Calculated properties

Compound, Space group, Case, Functional, Remark, Result
gaseous RuOI2, -, name: diiodooxoruthenium, B2GP-PLYP-D3(BJ)//ωB97X-D3(BJ), a ground state's spin is unsure, E(triplet) − E(singlet) 0.27 eV
α-quartz SiO2(0001) with a silanol number of 9.7 OH/nm² (all geminal), -, "etch step (*O)SiF3 + PF5(g) → *OPF4 + SiF4(g) (PF5 breaking the last Si-O back bond; once the site has reacted with 1 HF), 1.44 nm² cell", RPBE//r²SCAN+rVV10, not checked against measurements, E_ads of the reactant (negative if bound) 0.59 eV; E(separated products) − E(separated reactants) at the best site found 0.20 eV
H-passivated Si(110) (one H per top-layer Si), -, "recoil ejection of SiH from the surface, kick 50° from the outward normal at a random open azimuth to the group SiH as a whole, which has 3 Si-Si bonds to the surface and whose Si lies 1.22 Å below the highest atom, 1.25 nm² cell at 0 K, one trajectory after a recoil of 12.64 eV", r²SCAN molecular dynamics, -, restoring force on SiH at 91.21 fs 1.01 eV/Å; restoring force on SiH at 120.83 fs 0.25 eV/Å; restoring force on SiH at 155.54 fs 0.02 eV/Å
a-InGaZnO (In:Ga:Zn = 1:2:1), -, "O vacancy holding one H (charge 0; as H on metal; the missing O was bonded to 1 In, 1 Ga and 1 Zn; nearest metals In at 2.0 Å, Zn at 2.1 Å, Ga at 2.5 Å, Ga at 3.2 Å and Zn at 3.5 Å)", r2SCAN meta-GGA, not checked against measurements; a learned potential made the glass; this form is never the stable one in HSE06, "standard deviation of the complete electron paramagnetic resonance line shape from hyperfine coupling to indium, gallium and hydrogen nuclei 140.9 mT; square root of the second central moment of the full EPR spectrum due to In, Ga and H hyperfine interactions without the nucleus contributing most 53.6 mT; spin participation ratio (as a fraction of a cell of about 170 atoms) 0.045"
"Cd at the [1-100](11-21) STGB in hcp Ti (tilt axis [1-100], boundary plane (11-21))", -, "most stable site, one solute atom per 0.74 nm²", r2SCAN meta-GGA, -, nearest Ti neighbor distance of the Cd solute 2.81 Å; Cd solute Voronoi volume 18.0 Å^3
"loss of one Br atom from adsorbed AlH3Br to the Mo(110) surface, leaving AlH3* and Br*", -, -, optB88-vdW//rev-vdW-DF2, this method puts whole depositions too far uphill; a bond is so stretched that an adsorbate may be little more than its pieces, reaction energy with each species adsorbed separately -0.36 eV
Langmuir–Hinshelwood step cyclo[C(C(CH2)2)CH(O)CHC(CH2)CHCH](a) + O(a) → cyclo[C(C(CH2)2)CH(O)CHC(CH)CHCH](a) + OH(a) over Ru(0001), -, -, RPBE//rev-vdW-DF2, not checked against measurements, reaction energy with each species adsorbed separately 1.21 eV
clean tungsten (110) surface, -, "(cyclopentadienyl)tris(dimethylamido)hafnium adsorbed on a full inhibitor layer of C6H6 (bound by C6H6 → C6H5* + ½ H2; 2.7 per nm²), less one molecule per cell,, 1.48 nm² cell, gas at 10 Pa", transition-state theory on optB88-vdW//r²SCAN+rVV10, not checked against measurements; with estimated vibrations, "log10 of the equilibrium fractional coverage by the intact molecule at 250 °C, ignoring reactions -2.7"
a free-standing (111) film of 8 cation layers cut from polar orthorhombic (Pca21) ZrO2, -, "polar axis c, with 4 × (O replaced by 2 F) on each face per 46 Å² cell", r²SCAN on r²SCAN+rVV10 geometries, not checked against measurements; includes the effect of the field from its faces' net charge, "excess energy normalised to surface area, averaged over both sides, taking the crystal and free HF and H2O at 0 K as zero -1.021 J/m2; excess energy over the bulk monoclinic (P21/c) polymorph and free HF and H2O molecules at 0 K -132.4 meV per cation; total-energy change per oxygen atom of the bare film replaced by 2 F, with uptake of HF and release of H2O (exothermic if negative) -1.752 eV"
vapor-phase SiCl2 insertion into a bond of BBr3 producing BBr2SiBrCl2, -, -, transition-state theory with Eckart tunneling on PBE0-D3(BJ)//ωB97X-D3(BJ), "the same calculation in ωB97M-V missed its lab check on rates; overstated, as the saddle lies below the reactants; may be far slower at low pressure", "log10 rate constant (cm3 molecule-1 s-1, 100 °C, high-P limit) -12.5; log10 rate constant (cm3 molecule-1 s-1, 200 °C, high-P limit) -12.9; log10 rate constant (cm3 molecule-1 s-1, 300 °C, high-P limit) -13.2; log10 rate constant (cm3 molecule-1 s-1, 400 °C, high-P limit) -13.4"
CuAu-type In0.5Ga0.5As, -, "Sn at the In position (Sn_{In}), an ordered alloy, in its lowest form at each charge", HSE06 hybrid DFT, not checked against measurements, "relaxation volume in charge state +1 with the Fermi level at the valence band maximum 2.4 Å^3; V_rel (q = +1, E_F = CBM) 19.1 Å^3; linear strain dependence of the formation energy under in-plane biaxial tension on (001), defect charge +1, Fermi level pinned at the valence band edge -52 meV/%; sensitivity of the formation energy to tensile strain along [100] of the tetragonal unit cell with transverse directions stress-free, charge state +1, E_F = VBM -25 meV/%"
solid Ga(C3H9As)Cl3 (C3H9As has SMILES C[As](C)C), -, "molecular crystal, space group P21/m, 2 formula units per primitive cell", rev-vdW-DF2, this method missed its lab check on differences between like compounds, zero-point energy contribution to the sublimation enthalpy -3.8 kJ mol⁻¹
an isolated pair of neutral Ne and Cr atoms, -, "lowest electronic state found, relative to the separate atoms", scalar-relativistic ωB97M-V, not checked against measurements, pair potential V(r) at r = 1.5 Å 4.806 eV; pair potential V(r) at r = 1.6 Å 3.173 eV; pair potential V(r) at r = 1.8 Å 1.591 eV; pair potential V(r) at r = 2 Å 0.854 eV; pair potential V(r) at r = 2.2 Å 0.479 eV; pair potential V(r) at r = 2.4 Å 0.294 eV
CuH(acac) + AlH2(acac) product channel of the gas-phase Cu(acac)2 + AlH3 reaction, -, acac: acetylacetonate, ωB97X-D3(BJ), -, "Δ_rS(298 K, 1 bar) 31.9 J/(mol K); zero-point energy difference (products minus reactants) 7.8 kJ mol⁻¹"
benzene adsorbed on bare α-Al2O3(0001), -, "coverage 0.73 per nm², intact", ωB97M-V//r²SCAN+rVV10, -, "electronic adsorption energy ΔE_ads, exothermic negative -1.05 eV"
ferroelectric orthorhombic HfO2, -, "Ta at the Hf position (Ta_{Hf}), net spin 1 μB at charge -4 and 0 μB at charge -5", r2SCAN meta-GGA, an unsure charge correction, mass-weighted atomic displacement between the relaxed -4 and -5 charge states 2.50 amu^½ Å; largest single-atom relaxation between charge states -4 and -5 0.14 Å
gaseous ZnMe2(NHMe2), -, name: (dimethylamine)dimethylzinc, binary-encounter-Bethe (BEB) theory on Hartree-Fock orbitals with an ωB97M-V threshold, not checked against measurements, peak value of the total electron ionisation cross-section Q_ion 17.0 Å²; electron ionization (EI) cross-section peak energy 78 eV
"Zn–Cs pair (neutral atoms, isolated)", -, "lowest electronic state found, relative to the separate atoms", scalar-relativistic LDA, not checked against measurements, pair potential V(r) at r = 0.7 Å 767.5 eV; pair potential V(r) at r = 0.8 Å 462.6 eV; pair potential V(r) at r = 0.9 Å 280.9 eV; pair potential V(r) at r = 1 Å 175.0 eV; pair potential V(r) at r = 1.1 Å 112.8 eV; pair potential V(r) at r = 1.2 Å 74.83 eV
"Nb–Mo pair (neutral atoms, isolated)", -, "lowest electronic state found, spin-unrestricted", scalar-relativistic r²SCAN, -, net number of unpaired spins at a separation of 0.3 Å 1; net number of unpaired spins at a separation of 0.35 Å 1; net number of unpaired spins at a separation of 0.5 Å 1; net number of unpaired spins at a separation of 0.6 Å 1; net number of unpaired spins at a separation of 0.7 Å 1; net number of unpaired spins at a separation of 0.8 Å 1
"polar orthorhombic (Pca21) ZrO2 with Al on 3.12% of the cation sites, Sc on 3.12% of the cation sites and compensating vacancies on 1.56% of the O sites", -, "stress-free, one quasi-random Zr30AlScO63 cell, uniform polarization reversal with oxygen crossing the cation planes, through Pbcm", DFT-LDA, the same calculation in r2SCAN+rVV10 missed its lab check; real films switch at far lower fields, "E_c (intrinsic, max. path slope, forward) 14.8 MV/cm; intrinsic coercive field from the maximum slope of the switching path, backward 14.6 MV/cm"
a free-standing (0001) film of 2 cation layers cut from wurtzite (P63mc) GaN, -, "2×2 cell, with 3 × (F⁻ added on the positive face and H⁺ added on the negative face) per 35 Å² cell", r²SCAN+rVV10, not checked against measurements, "surface energy γ (mean of both faces, relative to the crystal and free HF at 0 K) 0.2 J/m2; total energy referenced to the bulk P63mc wurtzite crystal and isolated HF molecules (T = 0 K) 113.4 meV per cation"
ScCl2⁺ + H + 2e⁻ channel in electron ionization of gaseous ScHCl2, -, -, r²SCAN-D4//ωB97X-D3(BJ), not checked against measurements, minimum energy thermochemically required for the reaction at 0 K 9.91 eV
"ABC-type thermal ALD process for Al3Ta on Al-terminated Al3Ta(110) (A = Ta(N(CH3)2)5, B = Al(CH3)2Cl, C = H2)", -, "doses: 10 Pa for 2 s then 100 Pa for 10 s then 100 Pa for 10 s, with 5 s purges", a mean-field microkinetic model on optB88-vdW//rev-vdW-DF2 (worse than guessing on published processes), "this model missed its lab check; the model has no sink for the precursor's carbon, so any that stays limits growth; saturation is unsure, as dense layers rebuild the surface; no growth of Al3Ta, with solid C favoured; that may be false, as this functional puts deposition too far uphill; not yet steady", net number of Al atoms deposited per unit area per cycle at 300 °C 0.10 atoms/nm²; net number of Ta atoms deposited per unit area per cycle at 300 °C 0.00 atoms/nm²
Ge(111) with one Cl bonded to every outermost Ge atom, -, "etch step (*Ge)3GeCl + HCl(g) → (*Ge)2GeCl2 + *GeH (HCl breaking the Ge-Ge back bond), 1.25 nm² cell", ωB97M-V//r²SCAN+rVV10, r2SCAN+rVV10 missed its lab check on barriers, "ΔE‡ relative to the adsorbed state 2.83 eV; transition-state energy vs. reactants at infinite separation 2.69 eV; E_b,rev 1.59 eV; highest overall barrier between any state and a later state on the energy profile 2.83 eV"
"missing O atom with S added, near the boundary of amorphous HfO2 on amorphous In2O3", -, 2.0 Å into the amorphous HfO2 from interface 1, TASK, one site in one model; shallow levels aren't counted; includes a wider rearrangement of the stack, equilibrium charge state for E_F = E_VBM of a-In2O3 4 e; stable charge state at the CBM of amorphous In2O3 0.00 e
rutile-type TiO2 with 4 In and 4 Sb substituted on the Ti sublattice per 8-formula-unit cell, -, "lowest arrangement found, stress-free, space group P-421m, the ideal rutile cell's axes a ≤ b", DFT (PBEsol), not checked against measurements, a 4.774 Å; lattice constant b 4.774 Å; c-axis lattice constant 3.240 Å; formula unit volume V_fu 36.93 Å^3
InGaZnO4 in the amorphous state, -, "O atom (bonded to 1 In, 1 Ga and 2 Zn; 2.48 Å from the defect) at interstitial H (charge -1; as H on metal; nearest metals Zn at 1.7 Å, In at 1.8 Å, Zn at 2.8 Å, In at 2.8 Å and Ga at 2.9 Å)", r2SCAN meta-GGA, "not checked against measurements; a learned potential made the glass; usually not the lowest form at this charge; without the cell's charged background, about 0.2 eV higher per unit of positive charge; with the core hole its sign may differ", initial-state O 1s binding energy relative to the average for oxygen in the defect-free film -0.01 eV; initial-state ΔBE(O 1s) vs. the same atom without the defect -0.23 eV
vapor-phase oxidative addition of HCl at the metal center of Ru(dmbd)(CO)2 leading to RuH(dmbd)Cl(CO)2, -, "dmbd: 2,3-dimethylbutadiene", PBE0-D3(BJ)//ωB97X-D3(BJ), "the same calculation in ωB97M-V missed its lab check on activation energies; part of the path wasn't followed, so the barrier may be higher; one step's saddle wasn't found in DFT", singlet TS enthalpy at 298 K with respect to the isolated reactants (step 2 of 2) -31.5 kJ mol⁻¹
the reaction SiO* → O* + Si* on Ru/Si-terminated CsCl-type RuSi(110), -, -, optB88-vdW//rev-vdW-DF2, not checked against measurements; a pose that displaces a surface atom is lower, reaction energy with each species adsorbed separately 0.37 eV
"ZrO2, polar orthorhombic Pca21 structure, O sublattice 1.56% vacant with no charge compensation", -, "stress-free, Zr32O63 cell", HSE06 hybrid DFT, not checked against measurements, one third of the trace of the static dielectric tensor at fixed strain 24.7; orientationally averaged ε_∞ 4.87; clamped static relative permittivity along a (long axis) 21.1; static dielectric constant along b at fixed strain 26.6; static k value along the polar c axis at fixed strain 26.5
wurtzite ZnO, P63mc, "Na on Zn's site, charge -1", HSE06 hybrid DFT, -, Na–O distance to the 3 nearest O neighbors 2.17 Å; spring constant along the Na–O axis for each of the 3 nearest O atoms 3.8 eV/Å²; distance between Na and its 4th closest O neighbour 2.20 Å; k_stretch(Na–O) for the 4th nearest O 3.1 eV/Å²
"a single Ir adatom at a B step (with a triangular microfacet), with Zn in every second site of its edge, of Ir(111)", -, -, transition-state theory on RPBE with r²SCAN+rVV10's prefactor, "the same calculation in r2SCAN+rVV10 missed its lab check on barriers; the adatom is metastable, as it's lower once it enters or rearranges the surface; the added element's arrangement is assumed", per-path rate constant for hopping along the foot of the step at 25 °C 80 s⁻¹; per-path rate constant for hopping along the foot of the step at 100 °C 9500 s⁻¹; per-path rate constant for hopping along the foot of the step at 250 °C 2.2e+06 s⁻¹; per-path rate constant for hopping along the foot of the step at 400 °C 4.5e+07 s⁻¹